First-principles data

compound, symmetry, system, method, remark, result
WMo2Ru5, Fmm2, "neutral Ru-on-W antisite, 32-atom cell, from the pure elements", MS2, doubtful: it includes the strain energy of another functional's geometry, formation enthalpy 0.4 eV
Ca3Co2O6, R-3c, "Mn substituting for Co (site 1 of 2), 1 in 8", r2SCAN+rVV10, -, net μ_spin per cell 14 μ_B; largest local spin magnetic moment μ_spin 2.820 μ_B
HfPt2S3Se3, Cm, -, r2SCAN+rVV10, doubtful: it includes the strain energy of another functional's geometry, formation energy -0.8 eV per atom
MoCoNi2 intermetallic, Cmcm, "(001) surface plane, 4.1 Å thick film", PBEsol+DMFT, -, largest local d moment surviving at long times in the paramagnet 0.215 μ_B; max. instantaneous d moment 1.829 μ_B; effective mass enhancement 1.385